First-principles data

4H-SiC, silicon-site vacancy next to phosphorus at the silicon position, 4H polytype, charge -1, spin 1, on the hexagonal site of Si and the quasi-cubic site of Si, about Cs symmetry by DD-PBE0 on HSE06 geometries (remark: such values missed their lab check; not corrected for spin contamination) -> zero-field splitting D (spin-spin part only) 1818 MHz, size of the zero-field splitting E (spin-spin part only) 292 MHz